Calculated properties

| Crystal | Case | Theory | Remark | Result |
|---|---|---|---|---|
| a Ga vacancy near the interface of Al2O3 on As-terminated In0.5Ga0.5As(001) | 5.4 Å into the In0.5Ga0.5As from interface 1, the upper As-terminated (001) face of In0.5Ga0.5As against Al2O3 | TASK | one site in one model; a metastable level in HSE06; the defect moves or rebonds away from this site; the same calculation in HSE06 missed its lab check | transition level above valence band of In0.5Ga0.5As (+1/0) 0.80 eV; transition level above valence band of In0.5Ga0.5As (0/-1) 0.23 eV |
| an In vacancy near the interface of pseudomorphic In0.5Ga0.5As on InP(001) | 3.7 Å into the InP from interface 1, at a site bonded to 4 P | r²SCAN | one site in one model; a metastable level in HSE06; the defect moves or rebonds away from this site; not converged with the cell's size; the same calculation in HSE06 missed its lab check | transition level above valence band of In0.5Ga0.5As (-1/-2) 0.16 eV |